scalar-relativistic PBE0 predicts that the isolated neutral H–S diatomic system (lowest electronic state found, relative to the separate atoms) (remark: not checked against measurements) has an E<sub>int</sub> at R = 0.25 Å of 269.5 eV, an E<sub>int</sub> at R = 0.3 Å of 191.3 eV, an E<sub>int</sub> at R = 0.35 Å of 141.2 eV, an E<sub>int</sub> at R = 0.4 Å of 106.2 eV, an E<sub>int</sub> at R = 0.45 Å of 80.27 eV and an E<sub>int</sub> at R = 0.5 Å of 60.52 eV. transition-state theory on ωB97M-V//r2SCAN+rVV10 gives the reaction O-H* + SiMe2(C2H4CF3)(NMe2) → O-SiMe2(C2H4CF3)* + HNMe2 (SiMe2(C2H4CF3)(NMe2) = (dimethylamino)dimethyl(3,3,3-trifluoropropyl)silane) on a-Al<sub>2</sub>O<sub>3</sub> with a surface OH coverage of 7.2 per nm² (1.11 nm² cell, gas at 10 Pa) (remark: r2SCAN+rVV10 missed its lab check on sticking probabilities; a higher saddle may lie on the way; one patch of a glass that a learned potential made; the saddle covers only part of the step; the slab has a lower form) an Arrhenius activation energy of the reaction from the adsorbed state at 250 °C of 0.88 eV, a lg(k/s⁻¹) for the reaction starting from the adsorbed state, 250 °C of 2.9, a log10 of the rate constant of the reverse reaction in s⁻¹ at 250 °C of 12.5 and a log10 of the probability of reaction per gas-surface collision at 250 °C of -4.3. r2SCAN+rVV10 gives (La, V) co-doped monoclinic ZrO<sub>2</sub> (P21/c) with 6.25% La and 6.25% V on the cation sites (stress-free, one quasi-random Zr28La2V2O64 cell) a monoclinic angle of 98.1 degrees and a volume per cation site of 35.81 Å3. r2SCAN predicts that interstitial Li in borosilicate glass at 4 B : 15 Si (charge +1, Fermi level at mid-gap, mean over cells' lowest sites) (remark: not checked against measurements; the glass is a bond-switching model) has an E<sub>sol</sub> (ref. bulk Li) of -1.66 eV and a formation energy with μ_Li set to the energy of an isolated Li atom of -3.23 eV.